DFT results

At the DFT-r2SCAN level, MgIn2Ge [P4/mmm] shows a number of 5s electrons per indium atom in filled states of 1.3, a centre of gravity of the occupied In 5s states with respect to the Fermi energy of -5.14 eV, a number of 5p electrons per indium atom in filled states of 2.1, a centre of gravity of the occupied In 5p states with respect to the Fermi energy of -3.92 eV, a number of 4s electrons per germanium atom in filled states of 1.7 and a centre of gravity of the occupied Ge 4s states with respect to the Fermi energy of -7.67 eV.
At the DFT-r2SCAN level, AgPd2F6 [P42/mnm] shows a number of 4d electrons per silver atom in filled states of 9.8, a barycentre of the filled part of the Ag 4d band referenced to the valence band edge E_v of -1.33 eV, a number of 4d electrons per palladium atom in filled states of 8.2, a barycentre of the filled part of the Pd 4d band referenced to the valence band edge E_v of -2.59 eV, a number of 2p electrons per fluorine atom in filled states of 5.6 and a barycentre of the filled part of the F 2p band referenced to the valence band edge E_v of -4.62 eV.
According to DFT-r2SCAN, K4CePa3O12 [Im-3m] has a number of 3p electrons per potassium atom in filled states of 6.0, a centre of gravity of the occupied K 3p states with respect to the Fermi energy of -11.91 eV, a number of 5d electrons per cerium atom in filled states of 1.4, a centre of gravity of the occupied Ce 5d states with respect to the Fermi energy of -2.37 eV, a number of 4f electrons per cerium atom in filled states of 0.9 and a centre of gravity of the occupied Ce 4f states with respect to the Fermi energy of -1.03 eV.
According to DFT-r2SCAN, MgTiPdIn [P4mm] has a number of 3d electrons per titanium atom in filled states of 2.9, a centre of gravity of the occupied Ti 3d states with respect to the Fermi energy of -1.68 eV, a number of 4d electrons per palladium atom in filled states of 9.4, a centre of gravity of the occupied Pd 4d states with respect to the Fermi energy of -3.68 eV, a number of 5s electrons per indium atom in filled states of 1.2 and a centre of gravity of the occupied In 5s states with respect to the Fermi energy of -6.04 eV.
At the DFT-r2SCAN level, Fe2CoCuN [P4/mmm] shows a number of 3d electrons per iron atom in filled states of 6.6, a centre of gravity of the occupied Fe 3d states with respect to the Fermi energy of -3.19 eV, a number of 3d electrons per cobalt atom in filled states of 7.7, a centre of gravity of the occupied Co 3d states with respect to the Fermi energy of -2.63 eV, a number of 3d electrons per copper atom in filled states of 9.7 and a centre of gravity of the occupied Cu 3d states with respect to the Fermi energy of -3.09 eV.
At the DFT-r2SCAN level, Hf4TiIn3 [P4/mmm] shows a number of 5d electrons per hafnium atom in filled states of 3.1, a centre of gravity of the occupied Hf 5d states with respect to the Fermi energy of -1.65 eV, a number of 3d electrons per titanium atom in filled states of 2.8, a centre of gravity of the occupied Ti 3d states with respect to the Fermi energy of -1.28 eV, a number of 5s electrons per indium atom in filled states of 1.0 and a centre of gravity of the occupied In 5s states with respect to the Fermi energy of -6.30 eV.
At the DFT-r2SCAN level, Ag6InSb [P4/mmm] shows a number of 4d electrons per silver atom in filled states of 9.8, a centre of gravity of the occupied Ag 4d states with respect to the Fermi energy of -4.99 eV, a number of 5s electrons per indium atom in filled states of 1.4, a centre of gravity of the occupied In 5s states with respect to the Fermi energy of -5.93 eV, a number of 5p electrons per indium atom in filled states of 2.5 and a centre of gravity of the occupied In 5p states with respect to the Fermi energy of -3.39 eV.
According to DFT-r2SCAN, ScMg2Ag [I4/mmm] has a number of 3d electrons per scandium atom in filled states of 2.2, a centre of gravity of the occupied Sc 3d states with respect to the Fermi energy of -1.21 eV, a number of 4d electrons per silver atom in filled states of 9.8 and a centre of gravity of the occupied Ag 4d states with respect to the Fermi energy of -5.32 eV.